First-principles data

Crystal, Symmetry, System, Theory, Remark, Formation energy from the elements [eV per atom]
Sc2LiCuO4, R-3m, 2 + 2 superlattice, r2SCAN, -, -2.9
ordered Ti0.5Zr0.5WSi, #107, -, MACE-MPA-0 (machine-learned potential), -, -0.5
GaB2P3, #156, -, HSE06, -, -0.2
InGaBP3, #186, -, PBEsol, -, 0.0
LiAgIn2Se4, #82, -, PBEsol, -, -0.6
Li2Sn2Se3, #12, -, LDA, -, -0.8
In4AsP2Te, #65, -, r2SCAN, -, -0.2
ordered Zn0.5Hg0.5Te0.5Se0.5, #8, -, HSE06, -, -0.5
ordered Mg0.25Cd0.25Zn0.5Te0.5S0.5, #8, -, r2SCAN, -, -0.8
MgNiCuZn, #216, -, TM, -, -0.1
A15 V3Au, -, -, PBEsol, -, -0.1
Sc3O4Br, P4/mmm, -, PBEsol, -, -3.2
GaPbS, #166, -, r²SCAN+rVV10, -, -0.4
Sc3Pd2Ni, #123, -, r2SCAN, -, -0.8
PdPt5, #12, -, AM05, doubtful: it includes the strain energy of another functional's geometry, 0.0
ScLa2Ga3, P4/mmm, -, AM05, -, -0.6